First-principles data

- a-SiO2 slab with 4.1 surface OH per nm², reaction O-H* + MoO2Cl2 → O-MoO2Cl* + HCl at a full inhibitor layer of trimethoxy(phenyl)silane (bound by SiPh(OMe)3 + H* → SiC8H11O2* + CH4O; 2.1 per nm²), 1.45 nm² periodic slab model: r²SCAN+rVV10 (remark: not checked against measurements; one patch of a glass that a learned potential made; the slab has a lower form) saddle-point energy relative to the isolated reactants -0.23 eV, reaction barrier from the adsorbed state 0.50 eV, ΔE, separated reactants → adsorbed products -0.48 eV, reaction energy from the separated reactants to the separated products -0.19 eV
- amorphous Si3N4 with 4.3 NH2 and 4.3 NH per nm², reaction [C5H7O2]* + RuO4 → [C5H7O2]O2RuO2* at a full inhibitor layer of acetylacetone (enol) (bound by Hacac + NH2* → C5H7O2* + NH3; 3.4 per nm²), less one molecule per cell,, 1.16 nm² cell: optB88-vdW//r²SCAN+rVV10 (remark: not checked against measurements; an unconfirmed saddle; its edge-sharing tetrahedra may be unusually reactive; one patch of a glass that a learned potential made; the slab has a lower form) saddle-point energy relative to the isolated reactants -0.36 eV, reaction barrier from the adsorbed state 0.33 eV
- bare Ru(0001), reaction MoOF4 → MoOF3* + F*, 1.01 nm² cell: RPBE//r²SCAN+rVV10 (remark: r2SCAN+rVV10 missed its lab check on barriers; a higher saddle may lie on the way) saddle-point energy relative to the isolated reactants -0.15 eV
- amorphous Al2O3 with 7.2 OH per nm², reaction O-H* + WOCl4 → O-WOCl3* + HCl, 1.11 nm² cell: optB88-vdW//r²SCAN+rVV10 (remark: r2SCAN+rVV10 missed its lab check on barriers; a higher saddle may lie on the way; one patch of a glass that a learned potential made; other bonds change too; the slab has a lower form) saddle-point energy relative to the isolated reactants -1.30 eV
- bare W(110) surface, reaction MoCl5 → MoCl4* + Cl* at a full inhibitor layer of pentanenitrile (bound by BuCN → C5H8N* + ½ H2; 2.7 per nm²), 1.48 nm² periodic slab model: rev-vdW-DF2//r²SCAN+rVV10 (remark: not checked against measurements; an unconfirmed saddle; the inhibitors move aside, over an unknown barrier) saddle-point energy relative to the isolated reactants -1.40 eV, reaction barrier from the adsorbed state 0.14 eV, inhibitor-induced shift in transition-state energy (inhibited minus uninhibited surface, each at its best site) 4.73 eV
- bare Cu(111) surface, reaction [C4H9O3P]H* + Ru(EtCp)2 → [C4H9O3P]Ru(EtCp)* + EtCpH (Ru(EtCp)2 = bis(ethylcyclopentadienyl)ruthenium) at a full inhibitor layer of butylphosphonic acid (bound by BuPO3H2 → PC4H10O3* + ½ H2; 5.4 per nm²), 1.48 nm² periodic slab model: optB88-vdW//r²SCAN+rVV10 (remark: not checked against measurements; from a constrained structure, not a true saddle) saddle-point energy relative to the isolated reactants 6.03 eV, reaction barrier from the adsorbed state 6.84 eV